Calculated properties

dissociative electron ionisation of isolated V(CF$_{3}$)Cl$_{3}$ to V(CF$_{3}$)Cl$_{2}$⁺ + Cl + 2e⁻ (cation rearranged) by PBE0-D3(BJ)//ωB97X-D3(BJ) (remark: not checked against measurements) => thermochemical threshold at 0 K 11.32 eV
the gas-phase dissociative ionization e⁻ + SiBr3I → SiBr3⁺ + I + 2 e⁻ by B2GP-PLYP-D3(BJ)//ωB97X-D3(BJ) (remark: not checked against measurements) => thermochemical threshold at 0 K 10.51 eV